Calculated properties

1. amorphous HfO2 with 6.7 OH per nm², C atom (in C8H25N4Zr; bonded to 3 H and N; one of 8 alike) of reacted Zr(NMe2)4 (turned into C8H25N4Zr (with H from the slab, on Hf and O)), coverage 0.84 per nm²: r2SCAN ΔSCF on r2SCAN+rVV10 geometries (remark: not checked against measurements; one small patch, and a learned potential made the glass; other products may be lower) core-level C 1s binding-energy shift (relative to C bonded to 3 H and N in gaseous Zr(NMe2)4, a mean over 8 such atoms) -0.49 eV, initial-state part of the C 1s shift (relative to C bonded to 3 H and N in gaseous Zr(NMe2)4, a mean over 8 such atoms) 0.36 eV, final-state (screening) part of the C 1s shift (relative to C bonded to 3 H and N in gaseous Zr(NMe2)4, a mean over 8 such atoms) -0.85 eV
2. amorphous SiO2 surface at a coverage of 4.1 OH per nm², C atom (in C12H28HfO4; bonded to H, O and 2 C; C-O 1.41 Å, C-C 1.52 Å; one of 3 alike) of reacted Hf(OiPr)4 (split into C9H21HfO3 (on O) and C3H7O (on Si)), at a coverage of 0.34/nm²: r2SCAN ΔSCF on r2SCAN+rVV10 geometries (remark: not checked against measurements; one small patch, and a learned potential made the glass; the surface is metastable, as it has a lower form; other products may be lower) core-level C 1s binding-energy shift (relative to C bonded to H, O and 2 C in gaseous Hf(OiPr)4) -0.09 eV, initial-state part of the C 1s shift (relative to C bonded to H, O and 2 C in gaseous Hf(OiPr)4) 0.37 eV, final-state (screening) part of the C 1s shift (relative to C bonded to H, O and 2 C in gaseous Hf(OiPr)4) -0.46 eV